DFT results

We ran B2GP-PLYP-D3(BJ)//ωB97X-D3(BJ) on ion-pair production in the gas phase (e + HfClBr₂ → HfClBr⁺ + Br⁻ + e) (remark: not checked against measurements) and found that its thermochemical threshold energy at 0 K is 8.72 eV.
When the gas-phase dissociative ionization e⁻ + SiCl2(OSiMe3) → SiCl(OSiMe3)⁺ + Cl + 2 e⁻ is calculated with r2SCAN-D4//ωB97X-D3(BJ) (remark: not checked against measurements), the thermochemical threshold energy at 0 K is 11.51 eV.
When H⁻ formation from gaseous NiPr by electron-induced ion-pair dissociation, leaving a rearranged (CH₃)₂CN⁺ fragment (parent molecule: isopropylnitrene) is calculated with CCSD(T)//ωB97X-D3(BJ) (remark: not checked against measurements), the thermochemical threshold energy at 0 K is 6.67 eV.
When the gas-phase ion-pair formation e⁻ + SiH3(CH2tBu) → SiH3⁻ + CH2tBu⁺ (rearranged) + e⁻ is calculated with ωB97M-V//ωB97X-D3(BJ) (remark: not checked against measurements), the thermochemical threshold energy at 0 K is 8.60 eV.
We ran ωB97M-V//ωB97X-D3(BJ) on the gas-phase dissociative ionization e⁻ + SeMe(NCO) → SeMe⁺ + NCO + 2 e⁻ (remark: not checked against measurements) and found that its thermochemical threshold energy at 0 K is 11.40 eV.
We ran PBE0-D3(BJ)//ωB97X-D3(BJ) on the gas-phase EI fragmentation pathway TaO₂ + e⁻ → TaO + O⁺ + 2e⁻ (remark: not checked against measurements) and found that its thermochemical threshold energy at 0 K is 20.63 eV.
When electron-impact ion-pair formation from gas-phase Se(OH)₂ yielding Se(OH)⁺ and OH⁻ is calculated with CCSD(T)//ωB97X-D3(BJ) (remark: not checked against measurements), the thermochemical threshold energy at 0 K is 10.26 eV.
We ran PBE0-D3(BJ)//ωB97X-D3(BJ) on dissociative electron attachment to gas-phase GeH(NH₂)₂ producing GeH(NH₂)⁻ and NH₂ (remark: not checked against measurements) and found that its thermochemical threshold energy at 0 K is 1.67 eV.
We ran B2GP-PLYP-D3(BJ)//ωB97X-D3(BJ) on the gas-phase dissociative ionization e⁻ + Se(SiH3)2 → Se(SiH3) + SiH3⁺ + 2 e⁻ (remark: not checked against measurements) and found that its thermochemical threshold energy at 0 K is 11.27 eV.
When the gas-phase dissociative electron attachment e⁻ + AsCl2(NHtBu) → AsCl(NHtBu)⁻ + Cl is calculated with PBE0-D3(BJ)//ωB97X-D3(BJ) (remark: not checked against measurements), the thermochemical threshold energy at 0 K is 2.00 eV.
When the gas-phase dissociative electron attachment e⁻ + SiH2(NHtBu) → SiH(NHtBu) + H⁻ is calculated with B2GP-PLYP-D3(BJ)//ωB97X-D3(BJ) (remark: not checked against measurements), the thermochemical threshold energy at 0 K is 1.62 eV.
We ran ωB97M-V//ωB97X-D3(BJ) on the gas-phase dissociative ionization e⁻ + Si(O)HBr → SiHBr⁺ + O + 2 e⁻ (remark: not checked against measurements) and found that its thermochemical threshold energy at 0 K is 14.92 eV.
We ran ωB97M-V//ωB97X-D3(BJ) on the gas-phase dissociative electron attachment e⁻ + TiCl2(OEt) → TiCl2 + OEt⁻ (remark: not checked against measurements) and found that its thermochemical threshold energy at 0 K is 2.86 eV.
When the gas-phase dissociative ionization e⁻ + BH2(NMe3) → BH(NMe3)⁺ + H + 2 e⁻ is calculated with CCSD(T)//ωB97X-D3(BJ) (remark: not checked against measurements), the thermochemical threshold energy at 0 K is 9.80 eV.
We ran CCSD(T)//ωB97X-D3(BJ) on the gas-phase dissociative ionization e⁻ + MoO2I2 → MoO2I⁺ + I + 2 e⁻ (remark: not checked against measurements; some of this molecule's thresholds have a large triples correction) and found that its thermochemical threshold energy at 0 K is 11.78 eV.
When the gas-phase dissociative electron attachment e⁻ + SiH2(SiMe3) → SiH(SiMe3)⁻ + H is calculated with B2GP-PLYP-D3(BJ)//ωB97X-D3(BJ) (remark: not checked against measurements), the thermochemical threshold energy at 0 K is 1.70 eV.
When the gas-phase dissociative ionization e⁻ + XeF4 → XeF3⁺ + F + 2 e⁻ is calculated with PBE0-D3(BJ)//ωB97X-D3(BJ) (remark: not checked against measurements), the thermochemical threshold energy at 0 K is 13.06 eV.
When ion-pair production in the gas phase (e + BH(NH₂)₂ → B(NH₂)₂⁺ + H⁻ + e) is calculated with CCSD(T)//ωB97X-D3(BJ) (remark: not checked against measurements), the thermochemical threshold energy at 0 K is 9.67 eV.
We ran PBE0-D3(BJ)//ωB97X-D3(BJ) on the gas-phase ion-pair formation e⁻ + Ru(Me-amd)(CO) → Ru(CO)⁺ + Me-amd⁻ + e⁻ (Me-amd: N,N'-dimethylacetamidinato) (remark: not checked against measurements) and found that its thermochemical threshold energy at 0 K is 9.38 eV.
When the dissociation of gas-phase GaH₂(OH₂) on electron capture into neutral H and a loose fragment complex of overall formula GaH(OH₂)⁻ is calculated with PBE0-D3(BJ)//ωB97X-D3(BJ) (remark: not checked against measurements), the thermochemical threshold energy at 0 K is 1.39 eV.
We ran r2SCAN-D4//ωB97X-D3(BJ) on the gas-phase dissociative electron attachment e⁻ + Sn(tBu)(NMe2)2 → Sn(NMe2)2 + tBu⁻ (remark: not checked against measurements) and found that its thermochemical threshold energy at 0 K is 0.70 eV.
We ran ωB97M-V//ωB97X-D3(BJ) on the gas-phase dissociative electron attachment e⁻ + TiMeCl2 → TiMeCl + Cl⁻ (remark: not checked against measurements) and found that its thermochemical threshold energy at 0 K is 1.14 eV.
When ion-pair production in the gas phase (e + SiHBr₃ → SiBr₃⁺ + H⁻ + e) is calculated with CCSD(T)//ωB97X-D3(BJ) (remark: not checked against measurements), the thermochemical threshold energy at 0 K is 10.62 eV.
When the gas-phase dissociative electron attachment e⁻ + TaCl4(OPh) → TaCl3(OPh) + Cl⁻ is calculated with ωB97M-V//ωB97X-D3(BJ) (remark: not checked against measurements), the thermochemical threshold energy at 0 K is 0.22 eV.
We ran r2SCAN-D4//ωB97X-D3(BJ) on the gas-phase dissociative electron attachment e⁻ + SnMe3(OSiMe3) → SnMe3⁻ + OSiMe3 (remark: not checked against measurements) and found that its thermochemical threshold energy at 0 K is 2.59 eV.
When the gas-phase ion-pair formation e⁻ + As(OEt) → As⁻ + OEt⁺ (rearranged) + e⁻ is calculated with B2GP-PLYP-D3(BJ)//ωB97X-D3(BJ) (remark: not checked against measurements), the thermochemical threshold energy at 0 K is 8.32 eV.
We ran PBE0-D3(BJ)//ωB97X-D3(BJ) on dissociative ionization of gas-phase MoCl₂(CO) by electron impact to give MoCl(CO)⁺ + Cl + 2e⁻ (remark: not checked against measurements; a ground state's spin is unsure) and found that its thermochemical threshold energy at 0 K is 11.61 eV.
When the gas-phase ion-pair formation e⁻ + SiMe2(NCO) → SiMe2⁺ + NCO⁻ + e⁻ is calculated with B2GP-PLYP-D3(BJ)//ωB97X-D3(BJ) (remark: not checked against measurements), the thermochemical threshold energy at 0 K is 8.30 eV.
We ran B2GP-PLYP-D3(BJ)//ωB97X-D3(BJ) on the gas-phase dissociative ionization e⁻ + SiMe(OSiH3) → SiMe⁺ + SiH3O + 2 e⁻ (remark: not checked against measurements) and found that its thermochemical threshold energy at 0 K is 12.39 eV.
We ran PBE0-D3(BJ)//ωB97X-D3(BJ) on the gas-phase EI fragmentation pathway SiCl₂I + e⁻ → SiCl₂ + I⁺ + 2e⁻ (remark: not checked against measurements) and found that its thermochemical threshold energy at 0 K is 11.98 eV.
We ran ωB97M-V//ωB97X-D3(BJ) on dissociative ionization of gas-phase RuClBr₂ by electron impact to give RuBr₂⁺ + Cl + 2e⁻ (remark: not checked against measurements; a ground state's spin is unsure) and found that its thermochemical threshold energy at 0 K is 11.80 eV.
We ran CCSD(T)//ωB97X-D3(BJ) on the gas-phase dissociative electron attachment e⁻ + SiCpH2 → SiCpH⁻ (rearranged) + H (remark: not checked against measurements) and found that its thermochemical threshold energy at 0 K is 1.66 eV.